- Al3Hf (I4/mmm), Al vacancy, site of multiplicity 2 and symmetry 4/mmm, D022 structure: PBEsol + dilute-defect thermodynamics (remark: the same calculation in r2SCAN missed its lab check on diffusion in compounds) E_f^eff (300 °C, stoichiometric) 2.24 eV, effective formation energy at 300 °C with 0.2 at.% excess Al 2.73 eV, effective formation energy at 300 °C with 0.2 at.% excess Hf 1.98 eV
- RhSi (P213), Rh on Si's site: RPBE + dilute-defect thermodynamics (remark: not checked against measurements) E_f^eff (300 °C, stoichiometric) 1.90 eV, effective formation energy at 300 °C with 0.2 at.% excess Rh -0.11 eV, effective formation energy at 300 °C with 0.2 at.% excess Si 3.94 eV
- VSi2 (#180), silicon on the vanadium site: r²SCAN + dilute-defect thermodynamics (remark: not checked against measurements) E_f^eff (300 °C, stoichiometric) 3.48 eV, effective formation energy at 300 °C with 0.2 at.% excess Si 0.35 eV, effective formation energy at 300 °C with 0.2 at.% excess V 5.55 eV
- LaSi2 (#141), lanthanum on the silicon site: PBEsol + dilute-defect thermodynamics (remark: not checked against measurements) E_f^eff (300 °C, stoichiometric) 5.91 eV, effective formation energy at 300 °C with 0.2 at.% excess La 2.82 eV, effective formation energy at 300 °C with 0.2 at.% excess Si 7.06 eV
- AlRu (#221), ruthenium on the aluminum site: RPBE + dilute-defect thermodynamics (remark: not checked against measurements; uses lower magnetic states in which it wasn't relaxed) E_f^eff (300 °C, stoichiometric) 1.06 eV, effective formation energy at 300 °C with 0.2 at.% excess Al 2.11 eV, effective formation energy at 300 °C with 0.2 at.% excess Ru 0.00 eV
- Al2Ti (Cmmm), interstitial Ti, in an open site, not as a dumbbell, lowest such form found, with the a axis shorter than b: RPBE + dilute-defect thermodynamics (remark: not checked against measurements) E_f^eff (300 °C, stoichiometric) 3.89 eV, effective formation energy at 300 °C with 0.2 at.% excess Al 4.60 eV, effective formation energy at 300 °C with 0.2 at.% excess Ti 3.17 eV
- Pd2Si (#189), missing palladium atom, Wyckoff multiplicity 3, site symmetry m2m, lowest such form found: r²SCAN + dilute-defect thermodynamics (remark: this method missed its lab check on diffusion in compounds; the crystal distorts easily, so it may depend on the cell) E_f^eff (300 °C, stoichiometric) 0.90 eV, effective formation energy at 300 °C with 0.2 at.% excess Pd 1.42 eV, effective formation energy at 300 °C with 0.2 at.% excess Si 0.59 eV
- Al2Cu (#140), aluminum on the copper site: RPBE + dilute-defect thermodynamics (remark: not checked against measurements) E_f^eff (300 °C, stoichiometric) 0.57 eV, effective formation energy at 300 °C with 0.2 at.% excess Al 0.00 eV, effective formation energy at 300 °C with 0.2 at.% excess Cu 1.15 eV
- Al2Au (#225), aluminum on the gold site: PBEsol + dilute-defect thermodynamics (remark: not checked against measurements) E_f^eff (300 °C, stoichiometric) 1.31 eV, effective formation energy at 300 °C with 0.2 at.% excess Al 0.00 eV, effective formation energy at 300 °C with 0.2 at.% excess Au 2.67 eV
- Al3Li (Pm-3m), Li vacancy: r²SCAN + dilute-defect thermodynamics (remark: this method missed its lab check on diffusion in compounds) E_f^eff (300 °C, stoichiometric) 0.62 eV, effective formation energy at 300 °C with 0.2 at.% excess Al 0.54 eV, effective formation energy at 300 °C with 0.2 at.% excess Li 0.71 eV
- Rh2Si (#62), missing silicon atom: r²SCAN + dilute-defect thermodynamics (remark: this method missed its lab check on diffusion in compounds) E_f^eff (300 °C, stoichiometric) 1.43 eV, effective formation energy at 300 °C with 0.2 at.% excess Rh 0.48 eV, effective formation energy at 300 °C with 0.2 at.% excess Si 3.25 eV
- Mo3Al (Pm-3n), interstitial Al, in an open site, not as a dumbbell, lowest such form found: PBEsol + dilute-defect thermodynamics (remark: not checked against measurements) E_f^eff (300 °C, stoichiometric) 7.19 eV, effective formation energy at 300 °C with 0.2 at.% excess Al 6.17 eV, effective formation energy at 300 °C with 0.2 at.% excess Mo 8.20 eV
- AlRe2 (#139), missing aluminum atom: RPBE + dilute-defect thermodynamics (remark: the same calculation in r2SCAN missed its lab check on diffusion in compounds) E_f^eff (300 °C, stoichiometric) 2.63 eV, effective formation energy at 300 °C with 0.2 at.% excess Al 3.51 eV, effective formation energy at 300 °C with 0.2 at.% excess Re 1.74 eV
- Ni2Si (Pnma), Si vacancy: PBEsol + dilute-defect thermodynamics (remark: the same calculation in r2SCAN missed its lab check on diffusion in compounds) E_f^eff (300 °C, stoichiometric) 1.13 eV, effective formation energy at 300 °C with 0.2 at.% excess Ni 0.52 eV, effective formation energy at 300 °C with 0.2 at.% excess Si 2.73 eV
- AlCu3 (#59), aluminum self-interstitial, open-site interstitial, not a dumbbell, lowest such configuration found, a < b: PBEsol + dilute-defect thermodynamics (remark: not checked against measurements) E_f^eff (300 °C, stoichiometric) 3.82 eV, effective formation energy at 300 °C with 0.2 at.% excess Al 3.53 eV, effective formation energy at 300 °C with 0.2 at.% excess Cu 4.11 eV
- AlZr (#63), zirconium self-interstitial, in an interstitial hole (non-split), lowest formation energy among the sites found: RPBE + dilute-defect thermodynamics (remark: not checked against measurements) E_f^eff (300 °C, stoichiometric) 3.61 eV, effective formation energy at 300 °C with 0.2 at.% excess Al 4.22 eV, effective formation energy at 300 °C with 0.2 at.% excess Zr 3.01 eV
- LaAl2 (#227), missing lanthanum atom: PBEsol + dilute-defect thermodynamics (remark: the same calculation in r2SCAN missed its lab check on diffusion in compounds) E_f^eff (300 °C, stoichiometric) 1.47 eV, effective formation energy at 300 °C with 0.2 at.% excess Al 0.48 eV, effective formation energy at 300 °C with 0.2 at.% excess La 2.77 eV
- W5Si3 (#140), tungsten on the silicon site, Wyckoff multiplicity 4, site symmetry 422: RPBE + dilute-defect thermodynamics (remark: not checked against measurements) E_f^eff (300 °C, stoichiometric) 1.24 eV, effective formation energy at 300 °C with 0.2 at.% excess Si 2.19 eV, effective formation energy at 300 °C with 0.2 at.% excess W 0.88 eV
- YAl3 (#194), missing yttrium atom: RPBE + dilute-defect thermodynamics (remark: the same calculation in r2SCAN missed its lab check on diffusion in compounds) E_f^eff (300 °C, stoichiometric) 1.61 eV, effective formation energy at 300 °C with 0.2 at.% excess Al 0.53 eV, effective formation energy at 300 °C with 0.2 at.% excess Y 3.56 eV
- Mo5Si3 (I4/mcm), interstitial Si, Si-Si dumbbell on Si's site, oriented about ⟨001⟩: PBEsol + dilute-defect thermodynamics (remark: not checked against measurements) E_f^eff (300 °C, stoichiometric) 4.74 eV, effective formation energy at 300 °C with 0.2 at.% excess Mo 5.57 eV, effective formation energy at 300 °C with 0.2 at.% excess Si 3.88 eV
- RuSi (Pm-3m), Ru on Si's site: RPBE + dilute-defect thermodynamics (remark: not checked against measurements) E_f^eff (300 °C, stoichiometric) 4.12 eV, effective formation energy at 300 °C with 0.2 at.% excess Ru 2.80 eV, effective formation energy at 300 °C with 0.2 at.% excess Si 5.44 eV
- TaAl3 (#139), tantalum on the aluminum site, Wyckoff site of multiplicity 2 (4/mmm) in the D022-ordered structure: PBEsol + dilute-defect thermodynamics (remark: not checked against measurements) E_f^eff (300 °C, stoichiometric) 1.29 eV, effective formation energy at 300 °C with 0.2 at.% excess Al 3.02 eV, effective formation energy at 300 °C with 0.2 at.% excess Ta 0.00 eV
- Al3V (I4/mmm), V on Al's site, site of multiplicity 2 and symmetry 4/mmm, D022 structure: PBEsol + dilute-defect thermodynamics (remark: not checked against measurements) E_f^eff (300 °C, stoichiometric) 1.26 eV, effective formation energy at 300 °C with 0.2 at.% excess Al 2.95 eV, effective formation energy at 300 °C with 0.2 at.% excess V 0.00 eV
- Hf2Si (#140), missing silicon atom: PBEsol + dilute-defect thermodynamics (remark: the same calculation in r2SCAN missed its lab check on diffusion in compounds) E_f^eff (300 °C, stoichiometric) 2.58 eV, effective formation energy at 300 °C with 0.2 at.% excess Hf 0.28 eV, effective formation energy at 300 °C with 0.2 at.% excess Si 4.30 eV